Calculated properties

rSCAN run on W2TiVS8 in Pmm2 finished: density of electronic states g(E) within roughly 0.4 eV on either side of the Fermi level = 0.428 states/eV per atom
DFT (PBEsol) run on KCoF₃ in P4/mmm, No. 123 (remark: doubtful) finished: density of electronic states g(E) within roughly 0.4 eV on either side of the Fermi level = 0.661 states/eV per atom
SCAN run on Hf₃W₃Al₂C₄ in P3m1, No. 156 finished: density of electronic states g(E) within roughly 0.4 eV on either side of the Fermi level = 0.349 states/eV per atom
WC run on Ti₃C₂Cr in P6₃/mmc, No. 194 finished: density of electronic states g(E) within roughly 0.4 eV on either side of the Fermi level = 0.531 states/eV per atom, spin polarization near the Fermi level = 6.08 %, maximum site-projected spin moment = 2.471 μ_B
DFT (PBEsol) run on TaVN₂ in P-6, No. 174 (remark: doubtful) finished: density of electronic states g(E) within roughly 0.4 eV on either side of the Fermi level = 0.256 states/eV per atom
vdW-DF2 run on TaWCN in P-6, No. 174 finished: density of electronic states g(E) within roughly 0.4 eV on either side of the Fermi level = 0.157 states/eV per atom
DFT (PBEsol) run on NbWV₂O₈ in Cmm2, No. 35, +1.2% biaxial strain in the (100) plane finished: density of electronic states g(E) within roughly 0.4 eV on either side of the Fermi level = 0.426 states/eV per atom, spin polarization near the Fermi level = 14.43 %, maximum site-projected spin moment = 1.527 μ_B, E_strained − E_unstrained = 4.322 meV/atom, average in-plane normal stress (+ tensile, − compressive) = 5.809 GPa
DFT (LDA) run on HfZrMoN₃ in P3m1, No. 156, -2.4% biaxial strain in the (0001) plane finished: density of electronic states g(E) within roughly 0.4 eV on either side of the Fermi level = 0.397 states/eV per atom, E_strained − E_unstrained = 23.54 meV/atom, average in-plane normal stress (+ tensile, − compressive) = -14.78 GPa
DFT (r2SCAN) run on VPt₃Te₈ in P2/m, No. 10 finished: density of electronic states g(E) within roughly 0.4 eV on either side of the Fermi level = 0.340 states/eV per atom, spin polarization near the Fermi level = 23.96 %, maximum site-projected spin moment = 2.008 μ_B
DFT (PBE) run on Pd₂Ge in Pnma, No. 62 finished: density of electronic states g(E) within roughly 0.4 eV on either side of the Fermi level = 0.229 states/eV per atom
DFT (PBE) run on Ti₄GeSi₇ in C2, No. 5, +2.4% uniaxial strain along [001] finished: density of electronic states g(E) within roughly 0.4 eV on either side of the Fermi level = 0.393 states/eV per atom, E_strained − E_unstrained = 8.841 meV/atom, uniaxial stress (+ tensile, − compressive) = 7.843 GPa
DFT (PBE) run on WSiC2 in P3m1, P3m1 order with 12% unlike pairs finished: density of electronic states g(E) within roughly 0.4 eV on either side of the Fermi level = 0.337 states/eV per atom
DFT (LDA) run on MnPt₅Ni₆ in P4/mmm, No. 123 finished: density of electronic states g(E) within roughly 0.4 eV on either side of the Fermi level = 1.575 states/eV per atom, spin polarization near the Fermi level = -21.19 %, maximum site-projected spin moment = 3.318 μ_B
DFT (LDA) run on AlB2P3 in P-6m2 finished: density of electronic states g(E) within roughly 0.4 eV on either side of the Fermi level = 0.241 states/eV per atom
PBE+D3(BJ) run on HfPt3S7Se in P3m1, at 4.5 GPa finished: density of electronic states g(E) within roughly 0.4 eV on either side of the Fermi level = 0.129 states/eV per atom
DFT (PBEsol) run on ZrSi5C3Ge3 in P3m1 finished: density of electronic states g(E) within roughly 0.4 eV on either side of the Fermi level = 0.223 states/eV per atom